LiInGe2 (space group No. 194)
functional: r2SCAN
calculated density: 4.99 g cm⁻³
cohesive energy of the solid: 3.02 eV per atom
density of states at the Fermi level: 0.294 per eV per atom

Cu2PdGeO5 (space group Pmma)
functional: r2SCAN
calculated density: 5.55 g cm⁻³
signed distance to the hull of all other phases (positive above): 91 meV per atom
cohesive energy of the solid: 4.33 eV per atom

Sr2YBiSe5 (space group No. 62)
functional: r2SCAN
calculated density: 5.42 g cm⁻³
signed distance to the hull of all other phases (positive above): 56 meV per atom
cohesive energy of the solid: 4.26 eV per atom

CoNi2B (space group No. 62)
functional: r2SCAN
calculated density: 8.40 g cm⁻³
signed distance to the hull of all other phases (positive above): 55 meV per atom
cohesive energy of the solid: 5.22 eV per atom
density of states at the Fermi level: 0.64 per eV per atom

Rb2TlInO4 (space group No. 82)
functional: r2SCAN
calculated density: 5.86 g cm⁻³
signed distance to the hull of all other phases (positive above): 50 meV per atom
cohesive energy of the solid: 3.55 eV per atom

Cu4SnTe4 (space group I-4), no spin
functional: r²SCAN+rVV10
calculated density: 7.09 g cm⁻³
cohesive energy of the solid: 3.26 eV per atom
density of states at the Fermi level: 0.695 per eV per atom

Fe9F29 (space group No. 176)
functional: r²SCAN+U
calculated density: 3.47 g cm⁻³
signed distance to the hull of all other phases (positive above): 41 meV per atom

Y2AgNiO5 (space group P3)
functional: r²SCAN+U
calculated density: 5.87 g cm⁻³
signed distance to the hull of all other phases (positive above): 62 meV per atom
density of states at the Fermi level: 0.09 per eV per atom

CrHf3N5 (space group No. 2)
functional: r2SCAN
calculated density: 9.95 g cm⁻³
signed distance to the hull of all other phases (positive above): 48 meV per atom
cohesive energy of the solid: 6.77 eV per atom

Ga2SiTe5 (space group P21)
functional: r²SCAN+rVV10
calculated density: 5.32 g cm⁻³
signed distance to the hull of all other phases (positive above): 33 meV per atom
cohesive energy of the solid: 3.16 eV per atom

AgPdNbO4 (space group No. 9)
functional: r2SCAN
calculated density: 7.12 g cm⁻³
signed distance to the hull of all other phases (positive above): 29 meV per atom
cohesive energy of the solid: 5.17 eV per atom
density of states at the Fermi level: 0.06 per eV per atom

MgRu5 (space group No. 12)
functional: r2SCAN
calculated density: 10.00 g cm⁻³
signed distance to the hull of all other phases (positive above): 76 meV per atom
cohesive energy of the solid: 5.49 eV per atom
density of states at the Fermi level: 0.74 per eV per atom

FeRhAl2 (space group P4/mmm)
functional: PBEsol
calculated density: 7.19 g cm⁻³
density of states at the Fermi level: 0.67 per eV per atom

Ag2Hg2GeO5 (space group No. 5)
functional: r2SCAN
calculated density: 8.36 g cm⁻³
signed distance to the hull of all other phases (positive above): 12 meV per atom
cohesive energy of the solid: 3.22 eV per atom

AgFeO(SeO3) (space group No. 62)
functional: r²SCAN+U+rVV10
calculated density: 5.74 g cm⁻³
signed distance to the hull of all other phases (positive above): 127 meV per atom

nickel ferrite (space group No. 51)
functional: r²SCAN+U
calculated density: 5.30 g cm⁻³
signed distance to the hull of all other phases (positive above): 23 meV per atom
expt.: NiFe2O4 (inverse spinel, Fd-3m): density = 5.26 g/cm³

ZnSi2O5 (space group No. 67)
functional: r2SCAN
calculated density: 2.85 g cm⁻³
signed distance to the hull of all other phases (positive above): 34 meV per atom
cohesive energy of the solid: 5.78 eV per atom

ScInN2 (space group No. 10)
functional: r2SCAN
calculated density: 5.62 g cm⁻³
signed distance to the hull of all other phases (positive above): 199 meV per atom
cohesive energy of the solid: 4.94 eV per atom

Ni3SiO5 (space group No. 166)
functional: r²SCAN+U
calculated density: 5.20 g cm⁻³
signed distance to the hull of all other phases (positive above): 159 meV per atom

Cs2MnVSe4 (space group No. 93)
functional: r²SCAN+rVV10
calculated density: 4.47 g cm⁻³
signed distance to the hull of all other phases (positive above): 68 meV per atom
cohesive energy of the solid: 3.75 eV per atom

CaAlO2 (space group No. 14)
functional: r2SCAN
calculated density: 3.25 g cm⁻³
signed distance to the hull of all other phases (positive above): 96 meV per atom
cohesive energy of the solid: 5.77 eV per atom
density of states at the Fermi level: 0.07 per eV per atom

Co2GaAl (space group No. 123)
functional: r2SCAN
calculated density: 7.75 g cm⁻³
signed distance to the hull of all other phases (positive above): -1 meV per atom
cohesive energy of the solid: 4.34 eV per atom
density of states at the Fermi level: 0.29 per eV per atom

lithium aluminum hydride (space group No. 18)
functional: r2SCAN
calculated density: 1.27 g cm⁻³
signed distance to the hull of all other phases (positive above): 24 meV per atom
cohesive energy of the solid: 2.62 eV per atom
expt.: LiAlH4 (P21/c): cohesive energy = 1472.7 kJ/mol (298.15 K, atomisation enthalpy at 298 K); LiAlH4 (phase not stated): density = 0.917 g/cm³ (298 K, monoclinic)

Hf2FeC2 (space group No. 139)
functional: r2SCAN
calculated density: 11.27 g cm⁻³
signed distance to the hull of all other phases (positive above): 144 meV per atom
cohesive energy of the solid: 7.25 eV per atom
density of states at the Fermi level: 0.31 per eV per atom